Computed values

## niobium carbide (P63/mmc)
r2SCAN meta-GGA results
reflectance (450 nm): 42 %
reflectance (550 nm): 45 %
reflectance (633 nm): 55 %
reflectance (650 nm): 57 %

## LaPdPtAl (P-6m2)
r2SCAN meta-GGA results
reflectance (450 nm): 41 %
reflectance (550 nm): 42 %
reflectance (633 nm): 52 %
reflectance (650 nm): 54 %

## ScAg8Zn2 (C2/m)
r2SCAN meta-GGA results
reflectance (450 nm): 70 %
reflectance (550 nm): 71 %
reflectance (633 nm): 72 %
reflectance (650 nm): 72 %

## Sc3Au2Al (P4/mmm)
r2SCAN meta-GGA results
reflectance (450 nm): 43 %
reflectance (550 nm): 49 %
reflectance (633 nm): 55 %
reflectance (650 nm): 55 %

## La8Al2Si (C2/m)
r2SCAN meta-GGA results
reflectance (450 nm): 62 %
reflectance (550 nm): 63 %
reflectance (633 nm): 63 %
reflectance (650 nm): 63 %

## Y2RhSn (P21/m)
r2SCAN meta-GGA results
reflectance (450 nm): 43 %
reflectance (550 nm): 49 %
reflectance (633 nm): 54 %
reflectance (650 nm): 55 %

## CaRuP (P4/nmm)
r2SCAN meta-GGA results
reflectance (450 nm): 38 %
reflectance (550 nm): 44 %
reflectance (633 nm): 44 %
reflectance (650 nm): 44 %

## Ca2Au3Zn (Cm)
r2SCAN meta-GGA results
reflectance (450 nm): 62 %
reflectance (550 nm): 51 %
reflectance (633 nm): 50 %
reflectance (650 nm): 50 %

## ZrPtIn5 (P4/mmm)
r2SCAN meta-GGA results
reflectance (450 nm): 55 %
reflectance (550 nm): 57 %
reflectance (633 nm): 54 %
reflectance (650 nm): 56 %

## Zr4TiRu5 (P4/mmm)
r2SCAN meta-GGA results
reflectance (450 nm): 52 %
reflectance (550 nm): 53 %
reflectance (633 nm): 54 %
reflectance (650 nm): 54 %

## Nd2Ni12P7 (P-6)
r2SCAN meta-GGA results
reflectance (450 nm): 41 %
reflectance (550 nm): 46 %
reflectance (633 nm): 50 %
reflectance (650 nm): 50 %

## LaYPd5Ga2 (P4/mmm)
r2SCAN meta-GGA results
reflectance (450 nm): 42 %
reflectance (550 nm): 55 %
reflectance (633 nm): 59 %
reflectance (650 nm): 58 %

## In3Se2S2 (C2/m)
r2SCAN+rVV10 results
reflectance (450 nm): 27 %
reflectance (550 nm): 20 %
reflectance (633 nm): 16 %
reflectance (650 nm): 15 %

## Sc2PtSi3 (Fmmm)
r2SCAN meta-GGA results
reflectance (450 nm): 46 %
reflectance (550 nm): 52 %
reflectance (633 nm): 51 %
reflectance (650 nm): 50 %

## SrNiAsH (P4/nmm)
r2SCAN meta-GGA results
reflectance (450 nm): 25 %
reflectance (550 nm): 29 %
reflectance (633 nm): 30 %
reflectance (650 nm): 30 %

## RuRh3In4 (P4/mmm)
r2SCAN meta-GGA results
reflectance (450 nm): 47 %
reflectance (550 nm): 48 %
reflectance (633 nm): 50 %
reflectance (650 nm): 50 %

## Hf2Al3Ge3 (P-4m2)
r2SCAN meta-GGA results
reflectance (450 nm): 59 %
reflectance (550 nm): 58 %
reflectance (633 nm): 57 %
reflectance (650 nm): 57 %

## Ba5Ga5Pb (P-6m2)
r2SCAN meta-GGA results
reflectance (450 nm): 50 %
reflectance (550 nm): 50 %
reflectance (633 nm): 52 %
reflectance (650 nm): 52 %

## FeNi6Pd (P-6m2)
r2SCAN meta-GGA results
reflectance (450 nm): 65 %
reflectance (550 nm): 67 %
reflectance (633 nm): 67 %
reflectance (650 nm): 67 %

## ScZr3Zn4 (P4/mmm)
r2SCAN meta-GGA results
reflectance (450 nm): 49 %
reflectance (550 nm): 55 %
reflectance (633 nm): 54 %
reflectance (650 nm): 53 %

## CaMg6Zn6 (P6/mmm)
r2SCAN meta-GGA results
reflectance (450 nm): 80 %
reflectance (550 nm): 79 %
reflectance (633 nm): 78 %
reflectance (650 nm): 78 %

## SnBiAs (C2/m)
r2SCAN+rVV10 results
reflectance (450 nm): 58 %
reflectance (550 nm): 54 %
reflectance (633 nm): 52 %
reflectance (650 nm): 52 %

## CaRuSn2 (Cmcm)
r2SCAN meta-GGA results
reflectance (450 nm): 43 %
reflectance (550 nm): 42 %
reflectance (633 nm): 45 %
reflectance (650 nm): 45 %

## Hf5Ru4Cu (P4/mmm)
r2SCAN meta-GGA results
reflectance (450 nm): 45 %
reflectance (550 nm): 50 %
reflectance (633 nm): 52 %
reflectance (650 nm): 52 %

## Y3Zn2 (P4/mmm)
r2SCAN meta-GGA results
reflectance (450 nm): 50 %
reflectance (550 nm): 48 %
reflectance (633 nm): 49 %
reflectance (650 nm): 49 %

## ZrCoRhSn (F-43m)
r2SCAN meta-GGA results
reflectance (450 nm): 47 %
reflectance (550 nm): 56 %
reflectance (633 nm): 50 %
reflectance (650 nm): 49 %

## Mn2CrAl (Fm-3m)
r2SCAN meta-GGA results
reflectance (450 nm): 48 %
reflectance (550 nm): 35 %
reflectance (633 nm): 40 %
reflectance (650 nm): 43 %

## LaRuAl3 (P63/mmc)
r2SCAN meta-GGA results
reflectance (450 nm): 47 %
reflectance (550 nm): 49 %
reflectance (633 nm): 48 %
reflectance (650 nm): 48 %

## SrPd12 (I4/mmm)
r2SCAN meta-GGA results
reflectance (450 nm): 58 %
reflectance (550 nm): 61 %
reflectance (633 nm): 62 %
reflectance (650 nm): 63 %

## Ag2VSe4 (P-42m)
r2SCAN+rVV10 results
reflectance (450 nm): 25 %
reflectance (550 nm): 27 %
reflectance (633 nm): 29 %
reflectance (650 nm): 31 %

## CaAu2GaSn (P4/nmm)
r2SCAN meta-GGA results
reflectance (450 nm): 53 %
reflectance (550 nm): 61 %
reflectance (633 nm): 64 %
reflectance (650 nm): 65 %

## BiU2N2 (I4/mmm)
r2SCAN meta-GGA results
reflectance (450 nm): 42 %
reflectance (550 nm): 45 %
reflectance (633 nm): 42 %
reflectance (650 nm): 42 %